Q: What does r2SCAN+rVV10 give for a neutral S vacancy (V_S) in W2Se3S [P-6m2, hexagonal] (S-rich)?
A: The defect formation energy is 3.73 eV.

Task: estimate the r2SCAN meta-GGA result for Zr3RuO(021) surface [Cmcm, orthorhombic] (terminated by half a layer of O, with Zr beneath).
Answer: work function 3.81 eV

Task: estimate the r2SCAN with HSE06 band edges result for H at an interstitial site (H_i) in PZT 80/20 [Cm, monoclinic].
Answer: unpaired electron number in the q = +1 state 0.00, unpaired electron number in the q = 0 state 1 and unpaired electron number in the q = -1 state 0.00

Task: estimate the r2SCAN+rVV10 result for In2AlSb3(100) surface [I-4m2, tetragonal] (In2AlSb3-terminated, with In2AlSb3 beneath).
Answer: computed energy gap at the surface 0.69 eV

Q: What does HSE06 hybrid DFT give for low-temperature germanium disulphide(111) surface [Fdd2, orthorhombic] (S-terminated, with S and 2 S beneath, from the bulk band edges)?
A: The electron affinity (EA) is 3.44 eV.

Task: estimate the r2SCAN with HSE06 band edges result for H at an interstitial site (H_i) in Ti2Rh2SbAs [Pm, monoclinic] (in the growth that favours it most).
Answer: formation energy with the Fermi level at midgap 1.79 eV

Task: estimate the r2SCAN with HSE06 band edges result for H at an interstitial site (H_i) in Hf7ZrO16 [P-1, triclinic] (in the growth that favours it most).
Answer: formation energy at the VBM for charge state +1 -1.73 eV and formation energy at the VBM for charge state -1 5.93 eV

Task: estimate the r2SCAN+rVV10 result for C10H18Cu2N4O10(010) surface [P-1, triclinic] (terminated by half a layer of H, with half a layer of H and O beneath).
Answer: cleavage energy E_cl 30.0 meV/Å², unoccupied surface-state position below the conduction band edge 0.10 eV and direction-averaged surface stress (tensile positive) 0.2 N/m

Task: estimate the r2SCAN meta-GGA result for L12 MnNi3(111) surface [Pm-3m, cubic] (MnNi3-terminated, with MnNi3 beneath).
Answer: direction-averaged surface stress (tensile positive) 1.3 N/m

Q: What does r2SCAN meta-GGA give for Fe5Ni7(001) surface [C2/m, monoclinic] (Fe2Ni-terminated, with FeNi2 beneath)?
A: The work function is 4.61 eV.

Q: What does r2SCAN meta-GGA give for the (001) surface of Zr4BN2 [Cmcm] (ending in half a plane of ZrB over Zr)?
A: The work function is 3.52 eV.

Q: What does r2SCAN meta-GGA give for Sb on Si's site next to a vacancy of Si in zinc-blende SiGe [F-43m] (an ordered alloy) (remark: Sb_Si–v_Si(-1) can rearrange into a lower defect; Sb_Si–v_Si(-2) can rearrange into a lower defect; Sb_Si–v_Si can rearrange into a lower defect)?
A: The (-/2-) thermodynamic transition level above the valence band edge is 0.60 eV.

Q: What does r2SCAN meta-GGA give for Sr2Pt2Cd(101) surface [Immm, orthorhombic] (terminated by half a layer of Cd, with Sr beneath)?
A: The outward shift δz of outer Cd atoms with respect to mid-slab is -0.15 Å.

Task: estimate the DD-RSH-CAM result for a Pm dopant on a Cd site (Pm_Cd) in AgCuCdSiTe4 [I-4, tetragonal] (remark: 4f levels left out).
Answer: (+/0) thermodynamic transition level above the valence band edge 1.19 eV and (+/0) thermodynamic transition level below the conduction band edge 0.19 eV

Task: estimate the r2SCAN with HSE06 band edges result for Mg on Li's site in Li2Mg2(SO4)3 [Pbcn] (in the growth that favours it most).
Answer: formation energy with the Fermi level at midgap 1.41 eV

Q: What does HSE06 hybrid DFT give for Si migration by the interstitial mechanism in BN [P63/mmc] (hexagonal, charge +2)?
A: The (0 0 1) in-plane migration barrier is 0.54 eV.